Calculated properties

When the reaction Al(Me-amd)(CH3)2* → Al(CH3)2* + Me-amd* on Al/Ni-terminated NiAl(110) (Me-amd: N,N'-dimethylacetamidinate) is calculated with harmonic transition-state theory on optB88-vdW//rev-vdW-DF2 (remark: the same calculation in rev-vdW-DF2 missed its lab check on barriers), the log10 of the rate constant of the forward reaction in s⁻¹ at 200 °C is 9.7, the log10 of the rate constant of the forward reaction in s⁻¹ at 300 °C is 10.4, the log10 of the rate constant of the forward reaction in s⁻¹ at 400 °C is 10.8, the lg(k_rev/s⁻¹) at 300 °C, site-normalised, unit coverages is 9.6 and the log10 of the fraction of gas-phase collisions with the surface that lead to reaction at 300 °C is 0.0.
When the homogeneous gas reaction in which Co(CH2CHCH2)(CO)2 oxidatively adds H2O to afford CoH(CH2CHCH2)(OH)(CO)2 is calculated with r2SCAN-D4//ωB97X-D3(BJ) (remark: the same calculation in ωB97M-V missed its lab check on transition metals' reaction enthalpies; a species has a lower, rearranged form), the heat of reaction ΔH at 298 K is 74.5 kJ/mol.
We ran PBEsol on a perovskite (SrTiO3)_4 cell with Nd occupying 2 of the Sr positions and 1 more left vacant (lowest-energy configuration found, zero stress, space group Cm, pseudocubic axes with a ≤ b ≤ c) (remark: the same calculation in PBEsol on the r2SCAN+rVV10 structure missed its lab check) and found that its aa component of the electronic dielectric tensor is 6.35, its bb component of the electronic dielectric tensor is 6.30 and its optical dielectric constant along the c axis is 6.28.
We ran PBEsol on silicon incorporated on the arsenic sublattice in zinc blende InAs (defect charge of -1) (remark: the host's gap nearly or wholly closes in this functional) and found that its direction-independent on-site spring constant k of silicon is 10.2 eV/Å².
When Lu-doped, O-deficient tetragonal Hf0.5Zr0.5O2 (P42/nmc) with Lu on 12.5% of cation sites and compensating vacancies on 3.12% of O sites (fully relaxed, single Hf14Zr14Lu4O62 SQS) is calculated with r2SCAN+rVV10, the volume/cation is 33.34 Å3.
When a C atom (in C3H7Si; bonded to 2 H, C and Si) of reacted Si(nPr)Cl3 (split into C3H7Si (on Mo) and 3 × Cl (on Mo)) on adsorbate-free Mo(110) (adsorbed at an areal density of 0.89/nm²) is calculated with r2SCAN ΔSCF on r2SCAN+rVV10 geometries (remark: not checked against measurements; other products may be lower), the core-level C 1s binding-energy shift (relative to C bonded to 2 H, C and Si in gaseous Si(nPr)Cl3, after adding the adsorbate-free surface's work function) is -2.16 eV, the initial-state part of the C 1s shift (relative to C bonded to 2 H, C and Si in gaseous Si(nPr)Cl3, after adding the adsorbate-free surface's work function) is -0.05 eV and the final-state (screening) part of the C 1s shift (relative to C bonded to 2 H, C and Si in gaseous Si(nPr)Cl3, after adding the adsorbate-free surface's work function) is -2.11 eV.
When an O atom (bonded to 3 Zn at 1.90 to 1.94 Å) (the higher in coupling of 2 such) in amorphous gallium-zinc oxide (1:5 Ga:Zn) (defect-free, melt-quenched sample 1) is calculated with LAK on r2SCAN geometries (remark: such values missed their lab check; a learned potential made the glass), the C_Q (e²qQ/h) of ¹⁷O is 4.32 MHz.
We ran r2SCAN on an O atom (bonded to 1 In, 1 Ga and 1 Zn; 3.78 Å from the defect) at an O vacancy (charge +2; the missing O was bonded to 3 In; nearest metals In at 2.2 Å, In at 2.3 Å, In at 2.6 Å, Ga at 3.3 Å and Zn at 3.7 Å) in low-density amorphous InGaZnO4 (4.75 g/cm³) (remark: not checked against measurements; a learned potential made the glass; includes a lasting rearrangement of the glass; without the cell's charged background, about 0.2 eV higher per unit of positive charge; with the core hole its sign may differ) and found that its O 1s binding energy shift in the initial-state approximation, relative to the O mean in the pristine film is 0.07 eV and its initial-state chemical shift of the O 1s XPS binding energy from the same atom's defect-free value is -0.01 eV.
When a 3-atom Ir cluster on bare IrO2(110) (lowest form found, unreacted with the surface) is calculated with r2SCAN+rVV10 (remark: this method missed its lab check; the thin slab distorts), the formation energy per metal atom (reference: bulk metal) is 2.00 eV and the binding energy per atom relative to free atoms (positive = bound) is 5.57 eV.
We ran r2SCAN on an O atom (bonded to 3 In and 1 Zn; 3.47 Å from the defect) at an O vacancy holding one H (charge -1; as H on metal; the missing O was bonded to 1 In, 1 Ga and 2 Zn; nearest metals Ga at 1.5 Å, In at 1.9 Å, Zn at 2.2 Å, In at 3.0 Å and In at 3.6 Å) in amorphous In-Ga-Zn oxide (In:Ga:Zn = 2:1:2) (remark: not checked against measurements; a learned potential made the glass; metals trap two of the electrons, and in HSE06 such forms are almost never as stable as charge +1; without the cell's charged background, about 0.2 eV higher per unit of positive charge; with the core hole its sign may differ) and found that its O 1s binding energy shift in the initial-state approximation, relative to the O mean in the pristine film is -0.20 eV and its initial-state chemical shift of the O 1s XPS binding energy from the same atom's defect-free value is -0.05 eV.
We ran transition-state theory on HSE06-D3(BJ)//r2SCAN+rVV10 on the reaction Hf(NO3)4 → Hf(NO3)3* + NO3* (with one of the surface's OH pulled off it and onto the Hf) on amorphous Ta2O5 with 4.7 OH per nm² (1.27 nm² cell, gas at 10 Pa) (remark: r2SCAN+rVV10 missed its lab check on sticking probabilities; one patch of a glass that a learned potential made; the slab has a lower form; with estimated vibrations) and found that its log10 k_fwd (k_fwd in s⁻¹, adsorbed reactant) at 250 °C is 0.1.
When the band of the bend of GeH bonded to three Ge (2 modes per cell) at the reacting site before the step O-H* + MoO2Cl2 → O-MoO2Cl* + HCl on Ge(100)-(2×1), with one OH and one H on each dimer, and every OH on the same side of the row (1.3 nm² cell) is calculated with rev-vdW-DF2, the harmonic band position averaged over modes with intensities as weights is 509 cm^-1.
We ran r2SCAN+rVV10 on the reaction SiF4(g) → SiF3* + F* (dissociative adsorption) at two neighbouring rebonded atoms at a step's foot (bare Si and bare Si) on otherwise H-covered Si(001)-(2×1) with SB steps (rebonded) (in-plane supercell area 4.73 nm²) and found that its zero-point vibrational contribution to the activation energy out of the adsorbed precursor state is -0.01 eV, its ΔZPE of the transition state relative to the separated reactants is -0.02 eV, its change in the pre-reaction adsorption energy on including ZPE is -0.01 eV and its difference in zero-point energy between the product and the separated reactants (product minus reactants) is 0.02 eV.
When a C atom (bonded to 3 H and Al; one of 2 alike) of intact adsorbed AlHMe2 on OH-terminated amorphous Al2O3 (7.2 OH nm⁻²) (adsorbed at an areal density of 0.90/nm²) is calculated with r2SCAN ΔSCF on r2SCAN+rVV10 geometries (remark: not checked against measurements; one small patch, and a learned potential made the glass; the surface is metastable, as it has a lower form; a bond of the surface opens), the core-level C 1s binding-energy shift (relative to C bonded to 3 H and Al in gaseous AlHMe2) is -1.44 eV, the initial-state part of the C 1s shift (relative to C bonded to 3 H and Al in gaseous AlHMe2) is -0.61 eV and the final-state (screening) part of the C 1s shift (relative to C bonded to 3 H and Al in gaseous AlHMe2) is -0.83 eV.
We ran RPBE//rev-vdW-DF2 on the reaction of adsorbed SiCH3 with adsorbed H to give adsorbed CH4 and adsorbed Si on the Si-terminated (10-12) surface of NbSi2 and found that its reaction barrier referenced to the separately adsorbed reactants is 2.26 eV.
We ran ωB97M-V//r2SCAN+rVV10 on pyrrole adsorbed on hydroxylated anatase TiO2(001), with 4.7 terminal OH per nm² (intact molecule, surface coverage 0.78 nm^-2) (remark: not checked against measurements; the real surface's reconstruction is left out) and found that its adsorption energy (negative if bound) is -0.72 eV.
When an O atom (bonded to 1 Ga and 3 Zn; 3.00 Å from the defect) at an O vacancy holding one H (charge -1; as H on metal; the missing O was bonded to 2 Ga and 1 Zn; nearest metals Ga at 1.8 Å, Zn at 1.9 Å, Ga at 2.7 Å, Ga at 3.1 Å and Ga at 3.4 Å) in amorphous indium gallium zinc oxide with an atomic ratio of In:Ga:Zn = 1:1:4 is calculated with HSE06 on r2SCAN geometries (remark: such values missed their lab check; a learned potential made the glass; it may ionize in a larger cell; metals trap two of the electrons, and in HSE06 such forms are almost never as stable as charge +1), the C_Q (e²qQ/h) of ¹⁷O is -2.44 MHz.
When the reaction CoCp(CO)2 → Co(C5H5)(CO)* + CO (CoCp(CO)2 = dicarbonyl(cyclopentadienyl)cobalt) on methylated a-SiO2 slab modeling SiOCH, bearing 2.8 Si-CH3 groups and 1.4 OH groups per nm² (surface cell area 1.45 nm², p = 10 Pa) is calculated with transition-state theory on rev-vdW-DF2//r2SCAN+rVV10 (remark: this method missed its lab check on sticking probabilities; one patch of a glass that a learned potential made; the slab may have a lower form; with estimated vibrations), the log10 k_fwd (k_fwd in s⁻¹, adsorbed reactant) at 250 °C is -4.9.
When Mo on C's site in C (space group Fd-3m) (net spin 2 μB at charge 0 and 1 μB at charge -1) is calculated with HSE06, the generalised configuration coordinate offset ΔQ between the 0 and -1 charge states is 0.18 amu^½ Å and the max. atomic displacement, 0/-1 is 0.01 Å.
We ran HSE06 on r2SCAN geometries on an extra Ga atom in amorphous sp²-bonded BN (Fermi level at mid-gap) (remark: not checked against measurements; the glass is a bond-switching model) and found that its preferred charge state is 1 e.
When gaseous OsCl (name: osmium monochloride) is calculated with PBE0-D3(BJ)//ωB97X-D3(BJ), the sextet–quartet electronic energy gap, E(sextet) − E(quartet) is 0.13 eV.
When W(NtBu)2(NMe2)2 adsorbed on bare monoclinic HfO2(-111) (intact molecule, surface coverage 0.57 nm^-2) is calculated with RPBE-D3//r2SCAN+rVV10 (remark: not checked against measurements), the adsorption energy (negative if bound) is -2.31 eV.
When the TS of the silylation Al(CH3)2Cl(g) + SiH2Cl2(g) → Al(SiHCl2)(CH3)Cl(g) + CH4(g) (singlet pathway) is calculated with ωB97X-D3(BJ), the abs(ν_imag) is 1382 cm^-1, the d(Al–H) of the additional bond between the reactants is 1.65 Å, the Al-H Mayer bond order (extra bond between the reactants) is 0.29 and the Hirshfeld charge of the first reactant fragment is 0.04 e.
We ran r2SCAN+rVV10 on the short-circuited Pd/PbTiO3/Pd heterostructure (tetragonal P4mm film, all layers (001)-oriented) (17 cation planes thick, ending in PbO, fcc Pd strained to fit the film, abrupt single-domain model, at the interface that the polarization points toward) (remark: not checked against measurements) and found that its number of contacts from film Pb to electrode Pd, normalized by interface area is 6.6 per nm², its closest Pb(film)···Pd(electrode) contact is 2.60 Å and its average Pb–Pd contact length (Pb in the film, Pd in the electrode) is 2.60 Å.
When gaseous Mo(CO)4(NH3)⁺ (doublet, cation of: amminetetracarbonylmolybdenum) is calculated with ωB97X-D3(BJ), the shortest Mo–C bond length (central atom to ligand) is 1.996 Å, the maximum centre-to-ligand Mo–C distance is 2.091 Å, the Mo–N distance is 2.275 Å, the minimum C-Mo-C angle is 85 °, the largest angle subtended at Mo by two C atoms is 180 ° and the C-Mo-N bond angle (min.) is 90 °.
We ran HSE06 on r2SCAN geometries on an In atom (bonded to 5 O and 1 H; to 5 O without the defect; 1.95 Å from the defect) at an O vacancy holding one H (charge +1; as H on metal; the missing O was bonded to 1 In and 2 Zn; nearest metals Zn at 1.8 Å, In at 2.0 Å, Zn at 2.8 Å, Zn at 2.9 Å and Zn at 3.0 Å) in amorphous indium gallium zinc oxide with an atomic ratio of In:Ga:Zn = 1:1:2 (remark: such values missed their lab check, which had only other elements; a learned potential made the glass) and found that its ¹¹⁵In quadrupolar coupling constant C_Q is 265 MHz.
When the W(110) slab with a single Sn-for-W substitution at 4.4 Å depth is calculated with r2SCAN+rVV10 on rescaled rev-vdW-DF2 geometries (remark: the same calculation in rev-vdW-DF2 missed its lab check on pure metals), the energy to substitute tin for tungsten, with solid α-tin and solid tungsten as reservoirs is 1.76 eV.
When the reaction Si-Si + HF → Si-F + H-Si of one molecule with one Si-Si bond in silicon (amorphous, hydrogenated, 10 at.% H, cell formula H12Si108) (one Si–Si bond (2.45 Å) chosen for a low-lying TS, with 4 Si around the attacked atom and 4 Si around the leaving atom, whose other bonds lie at 102°, 114° and 118° to it) is calculated with r2SCAN+rVV10 (remark: this method missed its lab check on reaction energies; a learned potential made the glass; some cells of the glass have a lower form), the ΔG of reaction at 25 °C, 1 bar per gas is -0.38 eV, the ΔG of reaction at 400 °C, 1 bar per gas is 0.19 eV and the ΔG of reaction at 900 °C, 1 bar per gas is 0.92 eV.
When gaseous HfCp (name: (cyclopentadienyl)hafnium) is calculated with ωB97X-D3(BJ), the shortest Hf–C bond length (central atom to ligand) is 2.431 Å and the maximum centre-to-ligand Hf–C distance is 2.537 Å.
We ran scalar-relativistic ωB97M-V on an isolated neutral Sc–Mn atom pair (lowest state found, head-on (180° c.m. scattering), c.m. energies) (remark: not checked against measurements) and found that its closest-approach distance at 3 eV is 1.590 Å, its closest-approach distance at 10 eV is 1.336 Å, its closest-approach distance at 30 eV is 1.127 Å, its closest-approach distance at 100 eV is 0.889 Å, its closest-approach distance at 300 eV is 0.691 Å and its closest-approach distance at 1000 eV is 0.4997 Å.
When tetragonal ZrO2:Si (P42/nmc, Si at 3.12% of cations) (fully relaxed, single Zr31SiO64 SQS) is calculated with HSE06 (remark: the same calculation in r2SCAN+rVV10 missed its lab check), the one third of the trace of the static dielectric tensor at fixed strain is 45.3, the lowest principal static dielectric constant at constant strain is 19.9, the intermediate principal value of the clamped static dielectric tensor is 58.0 and the highest principal static relative permittivity at constant strain is 58.0.
We ran harmonic transition-state theory on RPBE//rev-vdW-DF2 on the elementary step *Al(CH3) + *H → *Al + *CH4 over Ru(10-15) and found that its log10(k_f/s⁻¹) at 200 °C, per site at unit coverages is -2.4, its log10(k_f/s⁻¹) at 300 °C, per site at unit coverages is 0.2, its log10(k_f/s⁻¹) at 400 °C, per site at unit coverages is 2.1 and its lg(k_rev/s⁻¹) at 300 °C, site-normalised, unit coverages is 3.1.